Calculated properties

Crystal & Functional & Remark & Computed slab gap [eV] \\
\hline
amorphous SiO2/largely crystalline HfO2 with an oxide layer of 75% Ge and 25% Ta & r²SCAN with HSE06's opening & a learned potential made the glass & 4.842 \\
a-SiO$_2$/largely crystalline HfO$_2$ with a layer of (Ca,P)O$_x$, Ca:P = 75:25 & r²SCAN with HSE06's opening & a learned potential made the glass & 4.892 \\
a-SiO$_2$/largely crystalline HfO$_2$ with a layer of (Mg,Ta)O$_x$, Mg:Ta = 75:25 & r²SCAN with HSE06's opening & a learned potential made the glass & 4.888 \\
amorphous SiO2/largely crystalline HfO2 with an oxide layer of B, at 10.9×10¹⁴ cations/cm² & r²SCAN with HSE06's opening & a learned potential made the glass; this method failed its lab check & 4.918 \\
a-SiO$_2$/largely crystalline HfO$_2$ with a layer of (Sr,Nd)O$_x$, Sr:Nd = 75:25 & r²SCAN with HSE06's opening & a learned potential made the glass; 4f levels left out & 4.764 \\
amorphous SiO2/largely crystalline HfO2 with an oxide layer of Lu, at 3.6×10¹⁴ cations/cm² & r²SCAN with HSE06's opening & a learned potential made the glass; this method failed its lab check & 4.975 \\
a-SiO$_2$/largely crystalline HfO$_2$ with a layer of (Ca,Nb)O$_x$, Ca:Nb = 75:25 & r²SCAN with HSE06's opening & a learned potential made the glass & 4.589 \\
a-SiO$_2$/largely crystalline HfO$_2$ with a layer of (Ca,Pr)O$_x$, Ca:Pr = 50:50 & r²SCAN with HSE06's opening & a learned potential made the glass; 4f levels left out & 4.832 \\
amorphous SiO2/largely crystalline HfO2 with an oxide layer of 75% Ce and 25% Gd & r²SCAN with HSE06's opening & a learned potential made the glass; 4f levels left out & 2.660 \\
a-SiO$_2$/largely crystalline HfO$_2$ with a layer of (Sr,Ge)O$_x$, Sr:Ge = 75:25 & r²SCAN with HSE06's opening & a learned potential made the glass & 4.727 \\
a-SiO$_2$/largely crystalline HfO$_2$ with a layer of (Ti,U)O$_x$, Ti:U = 50:50 & r²SCAN with HSE06's opening & a learned potential made the glass & 2.845 \\
a-SiO$_2$/largely crystalline HfO$_2$ with a layer of (Dy,Ge)O$_x$, Dy:Ge = 75:25 & r²SCAN with HSE06's opening & a learned potential made the glass; 4f levels left out & 4.886 \\
amorphous SiO2/largely crystalline HfO2 with an oxide layer of 75% Ba and 25% Ca & r²SCAN with HSE06's opening & a learned potential made the glass & 4.678 \\
a-SiO$_2$/largely crystalline HfO$_2$ with a layer of (Sr,In)O$_x$, Sr:In = 75:25 & r²SCAN with HSE06's opening & a learned potential made the glass & 4.419 \\
amorphous SiO2/largely crystalline HfO2 with an oxide layer of 75% B and 25% Ga & r²SCAN with HSE06's opening & a learned potential made the glass & 5.021 \\
a-SiO$_2$/largely crystalline HfO$_2$ with a layer of (La,Pa)O$_x$, La:Pa = 50:50 & r²SCAN with HSE06's opening & a learned potential made the glass & 4.254 \\
amorphous SiO2/largely crystalline HfO2 with an oxide layer of 75% Dy and 25% Nb & r²SCAN with HSE06's opening & a learned potential made the glass; 4f levels left out & 4.589 \\
amorphous SiO2/largely crystalline HfO2 with an oxide layer of 75% Sn and 25% Nb & r²SCAN with HSE06's opening & a learned potential made the glass & 3.806 \\
a-SiO$_2$/largely crystalline HfO$_2$ with a layer of (Ge,Nb)O$_x$, Ge:Nb = 50:50 & r²SCAN with HSE06's opening & a learned potential made the glass & 4.332 \\
a-SiO$_2$/largely crystalline HfO$_2$ with a layer of (Sr,Tc)O$_x$, Sr:Tc = 75:25 & r²SCAN with HSE06's opening & a learned potential made the glass & 1.986 \\
amorphous SiO2/largely crystalline HfO2 with an oxide layer of Sc, at 10.9×10¹⁴ cations/cm² & r²SCAN with HSE06's opening & a learned potential made the glass; this method failed its lab check & 4.984 \\
amorphous-SiO$_2$/mostly crystalline HfO$_2$ interface with a layer of gallium oxide & r²SCAN with HSE06's opening & a learned potential made the glass & 4.835 \\
a-SiO$_2$/largely crystalline HfO$_2$ with a layer of (Te,Dy)O$_x$, Te:Dy = 75:25 & r²SCAN with HSE06's opening & a learned potential made the glass; 4f levels left out & 4.021 \\
amorphous SiO2/largely crystalline HfO2 with an oxide layer of 75% Pa and 25% B & r²SCAN with HSE06's opening & a learned potential made the glass & 4.138 \\